Computed values

Crystal & Symmetry & System & Theory & Remark & Result \\
\hline
Cs$_{3}$PS$_{3}$ & R3m & - & PET-MAD-S 1.6+D3(BJ) (machine-learned potential) & - & formation energy -1.2 eV/atom \\
LuNa$_{3}$Cl$_{6}$ & R3 & - & GGA-PBEsol & - & lowest optical phonon at the zone centre (negative if imaginary) 73.04 cm⁻¹; mean electronic relative permittivity 2.722; long-wavelength refractive index (mean over directions) 1.650; birefringence (extraordinary less ordinary index) 0.001 \\
SrO$_{2}$ & Pa-3 & - & r²SCAN & - & lowest optical phonon at the zone centre (negative if imaginary) 76.21 cm⁻¹; mean electronic relative permittivity 2.963; long-wavelength refractive index (mean over directions) 1.722; birefringence (extraordinary less ordinary index) 0.000 \\
Hf$_{3}$SSe$_{4}$Te & P3m1 & +1% strain applied along the [11-20] axis & r²SCAN+D3(BJ) & without LO-TO splitting & highest zone-center phonon 296 cm-1 \\
Al$_{2}$ScF$_{9}$ & P-3m1 & - & r²SCAN & - & static dielectric constant 5 \\
Mo$_{4}$CoNb$_{3}$ & P4/mmm & - & r²SCAN & - & magnetic moment 0.3 μB/atom \\
Ga$_{3}$PSb$_{2}$ & P3m1 & - & PBEsol+SOC & - & density of states within about 0.2 eV of the Fermi level 0.041 states/eV per atom \\
Zn$_{2}$MgN$_{2}$ & P-3m1 & - & PBEsol+D3 & - & volume 11 Å³/atom \\
CrWTiC$_{3}$ & P3m1 & at the lattice parameters of TiWTaC$_{3}$ & r²SCAN+rVV10 & - & density of states within about 0.2 eV of the Fermi level 0.284 states/eV per atom; spin polarisation near the Fermi level 21.64 %; largest spin moment on one atom 2.367 μB \\
PbSiN$_{2}$ & I-42d & - & HSE & - & formation energy -0.3 eV/atom \\
PtMoZr$_{2}$ & Fm-3m & - & mBEEF & - & volume 18 Å³/atom \\
GaMoB$_{4}$ & Immm & - & HSE & without LO-TO splitting & highest zone-center phonon 987 cm-1 \\